First-principles data

Compound & Symmetry & Case & Method & Remark & Result \\
\hline
alpha-Al₂O₃ & No. 167 & Hf at the Al position neighboring Si at the Al position (HfAl–SiAl), charge -1, spin 1/2, about C3 symmetry, nucleus: O with 4 Al at 1.83 to 1.99 Å, 4.14 Å from the atom with the most spin, mean of 3 alike & DD-PBE0 on HSE06 geometries & this charge is never the stable one & ¹⁷O isotropic hyperfine coupling constant -5.16 MHz; anisotropic ¹⁷O hyperfine coupling constant b (A∥ = a + 2b) -0.49 MHz; quadrupolar coupling constant χ of oxygen-17 2.14 MHz; atomic spin population (Voronoi partitioning) 0.003 electrons \\
α-quartz SiO₂ & - & Ga at the Si position neighboring Ge at the Si position (GaSi–GeSi), charge +1, spin 1, about C1 symmetry, nucleus: O with 2 Si at 1.59 to 1.64 Å, 4.09 Å from the atom with the most spin & DD-PBE0 on HSE06 geometries & - & ¹⁷O isotropic hyperfine coupling constant -6.62 MHz; anisotropic ¹⁷O hyperfine coupling constant b (A∥ = a + 2b) -5.20 MHz; quadrupolar coupling constant χ of oxygen-17 -5.02 MHz; atomic spin population (Voronoi partitioning) 0.052 electrons \\
HfZrO₄ & No. 7 & Sr at the Hf position neighboring Sr at the Hf position (SrHf–SrHf), polar orthorhombic phase, Hf and Zr in alternate (001) planes, charge -1, spin 1/2, about C1 symmetry, nucleus: O with 1 O at 2.06 Å, 2 Hf at 2.16 to 2.28 Å and 2 Zr at 2.16 to 2.38 Å, 2.06 Å from the atom with the most spin & DD-PBE0 on HSE06 geometries & this charge is never the stable one & ¹⁷O isotropic hyperfine coupling constant -74.4 MHz; anisotropic ¹⁷O hyperfine coupling constant b (A∥ = a + 2b) -60.8 MHz; quadrupolar coupling constant χ of oxygen-17 -5.72 MHz; atomic spin population (Voronoi partitioning) 0.369 electrons \\
monoclinic Ga₂O₃ & - & C at the O position neighboring C at the O position (CO–CO), charge +1, spin 1/2, on the O site with 3 Ga at a mean 1.91 Å and the O site with 3 Ga at a mean 1.91 Å, about Ci symmetry, nucleus: O with 4 Ga at 1.90 to 2.11 Å, 3.18 Å from the atom with the most spin, mean of 2 alike & r2SCAN on HSE06 geometries & in a test radical the isotropic part was over 25% off the all-electron value & ¹⁷O isotropic hyperfine coupling constant -11.7 MHz; anisotropic ¹⁷O hyperfine coupling constant b (A∥ = a + 2b) -2.42 MHz \\
o-HfO₂ & No. 29 & Al at the Hf position neighboring Y at the Hf position (AlHf–YHf), charge -1, spin 1/2, about C1 symmetry, nucleus: O with 2 Hf at 2.05 to 2.09 Å and 1 Y at 2.13 Å, 2.93 Å from the atom with the most spin & r2SCAN on HSE06 geometries & this charge is never the stable one; the electron may be partly the host's own; in a test radical the isotropic part was over 25% off the all-electron value & ¹⁷O isotropic hyperfine coupling constant -4.83 MHz; anisotropic ¹⁷O hyperfine coupling constant b (A∥ = a + 2b) -4.13 MHz \\
rutile GeO₂ & No. 136 & Sb at the Ge position neighboring a Ge monovacancy (SbGe–VGe), charge -2, spin 1/2, about C1 symmetry, nucleus: O with 2 Ge at 1.77 to 1.78 Å, 2.94 Å from the atom with the most spin & HSE06 & - & ¹⁷O isotropic hyperfine coupling constant -6.61 MHz; anisotropic ¹⁷O hyperfine coupling constant b (A∥ = a + 2b) -2.98 MHz; atomic spin population (Voronoi partitioning) 0.016 electrons; l = 0 projected spin population in the atom's PAW sphere 0.001 electrons; PAW-sphere p spin population of the atom 0.014 electrons \\
monoclinic ZrO₂ & No. 14 & Ge at the Zr position neighboring a native O interstitial (Ge_Zr–Oᵢ), charge +1, spin 1/2, about C1 symmetry, nucleus: O with 1 O at 1.32 Å, 1 Ge at 1.97 Å and 2 Zr at 2.56 to 2.83 Å, part of the defect, 1.32 Å from the atom with the most spin & HSE06 & - & ¹⁷O isotropic hyperfine coupling constant -41.2 MHz; anisotropic ¹⁷O hyperfine coupling constant b (A∥ = a + 2b) -81.9 MHz; quadrupolar coupling constant χ of oxygen-17 -12.3 MHz; asymmetry parameter η 0.76; atomic spin population (Voronoi partitioning) 0.445 electrons; l = 0 projected spin population in the atom's PAW sphere 0.008 electrons \\
rutile TiO₂ & - & Zn at the Ti position (ZnTi), charge -1, spin 1/2, about Cs symmetry, nucleus: O with 3 Ti at 1.93 to 2.00 Å, 2.72 Å from the atom with the most spin, mean of 2 alike & r2SCAN on HSE06 geometries & this charge is never the stable one; in a test radical the isotropic part was over 25% off the all-electron value & ¹⁷O isotropic hyperfine coupling constant -9.39 MHz; anisotropic ¹⁷O hyperfine coupling constant b (A∥ = a + 2b) -6.89 MHz \\